Simulation summary

Within PBE, a (100)-oriented surface of orthorhombic ordered Zr₀.₅Ti₀.₅Si (Pmn2₁) (7.5 Å thick film) is found to have a ⟨d_NN⟩ of 2.506 angstrom, a slab thickness between the outermost nuclei of 5.753 angstrom and a minimum distance between any two atoms of 2.386 angstrom.
Within MACE-MPA-0 (machine-learned potential), a neutral Na vacancy in Na2LiRh3O6 (C2/m) (36-atom cell, from the pure elements) is found to have a defect formation energy of 1.83 eV.
A (11-20) film of Y₂C (diyttrium carbide) (roughly 7 Å in thickness, outermost Y sites occupied by La) was studied in LDA, where its computed band gap E_g equals 0.00 eV.
Within PBE+D3, SnSi6C7 (R3m) (remark: doubtful: it includes the strain energy of another functional's geometry) is found to have an E_f of 0.00 eV per atom.
Cd on the In site (Cd_{In}) in a sheet of ordered In₀.₅Ga₀.₅Se (site fraction 1/9) was studied in LDA (remark: doubtful: a missing or small moment may come from starting with too little spin, or none), where its computed widest band gap in the vicinity of the Fermi level equals 0.943 eV.
A (001)-oriented surface of silicon-I (17.8 Å film with H-terminated surfaces) was studied in PBE, where its z_max − z_min of the non-H nuclei in the slab equals 16.36 angstrom and its shortest distance between non-H atoms equals 2.356 angstrom.
Within HSE06@PBE, the (10-10) surface of 4H-SiC (P63mc) (10.7 Å film, hydrogen-capped) is found to have an E_vac − E_CBM of 2.02 eV.
Within PBE, CoAgGe2 (Pmc21) is found to have an average DOS within approximately ±0.4 eV of the Fermi level of 0.449 states/eV per atom.